Calculated properties

- In₅B₃As₅Sb₃ (R3m): PBEsol DOS near E_F (about ±0.4 eV) 0.250 states/eV per atom
- GdVO4 (I41/amd), +1.5% biaxial strain in the (100) plane, other dimensions held: HSE06 largest atomic spin magnetic moment 6.846 Bohr magnetons